DFT results

Th₄Ge₃(100) surface in I4̄3d, cubic | DFT (r2SCAN) | surface energy γ: 1.3 J m⁻²
AlSi₄C₄N(010) surface in Pmn2₁, orthorhombic | DFT (r2SCAN) | surface energy γ: 2.3 J m⁻²
BaAg₂SiS₄(001) surface in I4̄2m, tetragonal | r²SCAN+rVV10 (remark: may be polar) | surface energy γ: 0.9 J m⁻²
AgCu₉Be₅Si₅Te₂₀(111) surface in I4̄, tetragonal | r²SCAN+rVV10 (remark: may be polar) | surface energy γ: 0.6 J m⁻²